Compound  Symmetry  System  Theory  Result
SrCaSc₂As₂O₂  #6  using the SrCaSc₂P₂O₂ cell parameters  DFT-r2SCAN  mean distance to the nearest neighbour 2.322 Å; mean distance from the As site to its 2 nearest neighbours 2.867 Å
Sc4Se3Te3  Cm  -  rVV10  hole mass (harmonic mean over directions) 0.320 m_e